First-principles data

- non-crystalline InGaZnO4, In atom (bonded to 6 O; to 5 O without the defect; 3.92 Å from the defect) at an O vacancy (charge +2; the missing O was bonded to 2 Ga and 1 Zn; nearest metals Ga at 2.1 Å, Zn at 2.2 Å, Ga at 2.6 Å, Zn at 3.0 Å and In at 3.2 Å): LAK on r2SCAN geometries (remark: such values missed their lab check, which had only other elements; a learned potential made the glass) ¹¹⁵In quadrupole coupling C_Q (eQV_zz/h) 148 MHz